Simulation summary

Calculations on Ca3Al2Si3O12 (space group Ia-3d) with PBE yield an incompressibility of 152 GPa. When it is measured, the bulk modulus is 168.4 GPa (grossular garnet, 298 K, adiabatic, Brillouin scattering).
Calculations on gamma-Ge<sub>3</sub>N<sub>4</sub> (space group #227) with r²SCAN+D4 yield an incompressibility of 252 GPa. As measured, it has a bulk modulus of 296 GPa (γ).